Computed values

- Mo4 Nb2 Ta1 (space group R3m, no. 160): GGA-PBEsol volume 16.2 Å³ per atom